Sc6CuAuAl4 in I4/mmm, no. 139 by DFT-PBEsol => cell volume per atom 18.5 Å³ per atom